DFT results

We ran r²SCAN+rVV10 on rescaled PBEsol geometries on the (331) facet of cubic Ni (nickel) [Fm-3m, No. 225] (stepped surface with (111) terraces, unreconstructed) (remark: not checked against measurements) and found that its work function is 4.51 eV. As measured, Ni (Fm-3m) has a work function of 5.35 eV.

We ran r²SCAN on cleavage along a (111) plane doped with P at Ir sites in cubic Ir (iridium) [Fm-3m, No. 225] (3.91 P atoms/nm² (1 per 4 primitive surface cells), charge-neutral supercell, cleaved between atomic layers 2.22 Å apart, P on the relaxed cleavage surface) and found that its work function (of the face with P) is 5.16 eV.